Compound, System, Method, Remark, Result
"Si(111), with one OH on each top Si atom", "reaction O-H* + SiMe3(NMe2) → O-SiMe3* + HNMe2 (first ligand exchange), 1.15 nm² cell", rev-vdW-DF2//r²SCAN+rVV10, not checked against measurements, "adsorption energy of the reactant before it reacts (negative values mean binding) -0.72 eV; energy change on going from the separated reactants to the separated products -0.80 eV; reaction energy from separated reactants to adsorbed products, before desorption -1.17 eV; desorption energy of the volatile product 0.37 eV"
α-cristobalite SiO2(101) with 4.9 single silanols per nm², "reaction O-SiMe3* + NH3 → O-H* + SiMe3(NH2) (inhibitor's displacement; following O-H* + SiMe3(NMe2) → O-SiMe3* + HNMe2; the grafted Si is bonded to one O of the surface), 1.63 nm² cell", HSE06-D3(BJ)//r²SCAN+rVV10, not checked against measurements, "adsorption energy of the reactant before it reacts (negative values mean binding) -0.70 eV; energy change on going from the separated reactants to the separated products 1.13 eV; reaction energy from separated reactants to adsorbed products, before desorption 0.22 eV; desorption energy of the volatile product 0.90 eV"
(111)-oriented germanium in which every top surface atom carries one Cl atom, "etch step (*Ge)3GeCl + MeOH(g) → (*Ge)3Ge(OCH3) + HCl(g) (MeOH replacing Cl), 1.25 nm² cell", HSE06-D3(BJ)//r²SCAN+rVV10, not checked against measurements, ΔE_ads prior to reaction (< 0 when bound) -0.19 eV; ΣE(isolated products) − ΣE(isolated reactants) 0.51 eV; reaction energy from separated reactants to adsorbed products 0.32 eV; E_des of the gaseous product 0.19 eV
"otherwise H-covered Si(001)-2×1, with one Ge atom in the nearest like top site that isn't bonded to the site", "reaction SiHCl3(g) → SiHCl2* + Cl* (dissociative adsorption) at the two atoms of one dimer (bare Si and bare Si), 2.36 nm² cell", HSE06-D3(BJ)//r²SCAN+rVV10, not checked against measurements, "adsorption energy of the reactant before it reacts (negative values mean binding) -0.53 eV; overall reaction energy, from the separated reactants to the product -2.64 eV"